Simulation summary

Formula & Space group & Case & Functional & Remark & Result & experiment \\
\hline
Pb2MgSeTe2 & P3m1 & under an applied pressure of 3 GPa & PBEsol+D3 & doubtful: the gap is so narrow that the bands may be crossed or inverted & calculated direct gap E_g,dir 0.522 eV & - \\
GeZr3O8 & P-4m2 & same cell size and shape as HfZr3O8 & GGA-PBEsol & - & nearest-neighbor distance averaged over all atoms 2.032 angstrom; ⟨d⟩ from the Ge site to its 4 NNs 1.997 angstrom & - \\
lutetium scandium gallium oxide (LuScGa2O6) & P-3m1 & - & HSE & - & calculated band gap 4.54 eV & - \\
Ca-Pb compound Ca3Pb & Pm-3m & [001] axis strained uniaxially by -1.6% & GGA-PBE & - & cell volume per atom 32.5 A^3/atom & - \\
vanadium niobium tantalum silicide (VNbTa2Si2) & Amm2 & under an applied pressure of 6 GPa & rSCAN & - & cell volume per atom 15.2 A^3/atom & - \\
HfSiO4 & P-3m1 & - & GGA-PBEsol & - & hole effective mass m_h* harmonically averaged over directions 1.338 m_e & - \\
scandium copper iron sulfide (ScCuFe2S4) & P4/mmm & - & SevenNet-0 (machine-learned potential) & - & cell volume per atom 16.0 A^3/atom & - \\
barium yttrium nickel oxide (Ba3YNiO6) & R-3c & - & PBE+U & - & ΔH_f -2.79 eV per atom & - \\
ordered Si0.5Ge0.5 & Pmma & biaxial ε_∥ = -1%, (001) plane & GGA-PBE & - & calculated band gap 0.23 eV & Si0.5Ge0.5 (alloy, amorphous): optical gap = 1.45 eV (film, hydrogenated a-Si,Ge:H, about 50 at.% Ge, glow discharge, Tauc plot) \\
Sr2AsF & P4/mmm & biaxial ε_∥ = -1%, (001) plane & SevenNet-l3i5 (machine-learned potential) & - & strain energy per atom 1.785 meV atom⁻¹; ⟨σ_∥⟩ (tension positive) -1.097 GPa & - \\
LaNi3 & R-3m & -1% biaxial strain in the (0001) plane & GGA-PBEsol & - & strain energy per atom 2.148 meV atom⁻¹; ⟨σ_∥⟩ (tension positive) -2.420 GPa & - \\
ordered Sn0.5Ge0.5Te & Cm & - & B3PW91 & - & calculated direct gap E_g,dir 0.990 eV & - \\